DFT results

formula; functional; remark; thermodynamic energy threshold E_thr at 0 K [eV]
gas-phase ion-pair formation e⁻ + Si(SiMe3)F2 → Si(SiMe3)F⁺ + F⁻ + e⁻; PBE0-D3(BJ)//ωB97X-D3(BJ); not checked against measurements; 9.55